First-principles data

- Si$_{4}$O$_{5}$N$_{2}$ in non-crystalline form, reaction Si-N + H2O → Si-OH + H-N of one molecule with one Si-N bond, lowest among the bonds of this kind examined: rev-vdW-DF2 on r2SCAN+rVV10 geometries (remark: barely checked against measurements; a learned potential made the glass; probably about 0.2 eV too low, to judge by coupled cluster on molecules; the attacked bond doesn't fully break) barrier height ΔE‡ relative to the infinitely separated molecule and glass 0.03 eV
- non-polar orthorhombic (Pbcn) HfO2 with Al on 12.5% of the cation sites and F on 6.25% of the anion sites, stress-free, one quasi-random Hf28Al4O60F4 cell: r2SCAN (remark: not checked against measurements; a more distorted form of the stress-free polar phase is lower) energy above the polar orthorhombic phase (Pca2_1) -39.5 meV per formula unit
- amorphous In-Ga-Zn-O (In:Ga:Zn = 5:1:6), O atom (bonded to 2 In and 2 Zn at 1.90 to 2.24 Å), quenched, defect-free, sample ID 4: r2SCAN (remark: such values missed their lab check; a learned potential made the glass) C_Q(¹⁷O) 3.94 MHz, asymmetry η$_{Q}$ of the quadrupole coupling tensor 0.79
- a-Si$_{3}$N$_{4}$ with 4.3 NH$_{2}$/nm² and 4.3 NH/nm², bis(tert-butylimido)bis(dimethylamido)molybdenum adsorbed on a full inhibitor layer of acetylacetone (enol) (bound by Hacac + NH2* → C5H7O2* + NH3; 3.4 per nm²), surface cell area 1.16 nm², p = 10 Pa: transition-state theory on HSE06-D3(BJ)//r2SCAN+rVV10 (remark: not checked against measurements; crowded by its periodic images; one patch of a glass that a learned potential made; the slab has a lower form; with estimated vibrations) lg θ$_{eq}$ for molecular adsorption at 250 °C, with no reactions considered -8.1
- gas-phase dissociative electron attachment e⁻ + RhCp(NH3) → Rh(NH3) + Cp⁻: r2SCAN-D4//ωB97X-D3(BJ) (remark: not checked against measurements) thermochemical threshold E$_{th}$(0 K) 1.82 eV
- the reaction Al(N(CH3)2)Cl2* → AlCl2* + N(CH3)2* on Al-terminated Al3Ti(110): rev-vdW-DF2 (remark: this method puts whole depositions too far uphill) reaction energy with each species adsorbed separately 0.33 eV
- Gd-doped tetragonal (P42/nmc) HfO$_{2}$ with Gd on 12.5% of cation sites and compensating vacancies on 3.12% of O sites, +2% biaxial strain relative to the polar phase's (001) plane, lowest-energy orientation for this phase, one Hf$_{28}$Gd$_{4}$O$_{62}$ SQS cell: PBEsol (remark: not checked against measurements; the tetragonal cell is distorted, and is tetragonal only on average) shortest cell edge in the pseudocubic setting 5.084 angstrom, intermediate edge length of the pseudocubic cell 5.165 angstrom, maximum pseudocubic lattice parameter 5.355 angstrom
- (11-20)-oriented α-AlF$_{3}$, reaction Al* + 3 F* + 2 H2(g) → Al vacancy + AlH2F(g) + 2 HF(g) at a top Al atom (originally bonded to 5 F), surface unit cell of 1.39 nm²: RPBE//r2SCAN+rVV10 (remark: r2SCAN+rVV10 missed its lab check on which materials etch) overall reaction energy per atom removed 5.32 eV